Simulation summary

Task: estimate the HSEsol result for triclinic Al31Bi2Sb15As16 (P1).
Answer: calculated band gap in the presence of spin-orbit coupling 0.73 eV

Q: What does HSE06+D3 give for trigonal GeSi11C12 (P31m)?
A: The calculated band gap in the presence of spin-orbit coupling is 3.13 eV, the crystal density is 3.57 g/cm³ and the E_hull (compound itself excluded from the hull) is 32 meV/atom.

Task: estimate the HSE06 result for Cs6Ag3MnTa2Te12 (Fddd).
Answer: calculated band gap in the presence of spin-orbit coupling 0.47 eV

Q: What does HSEsol give for triclinic Ba24In15SbP32 (P1)?
A: The calculated band gap in the presence of spin-orbit coupling is 1.44 eV and the E_hull (compound itself excluded from the hull) is 19 meV/atom.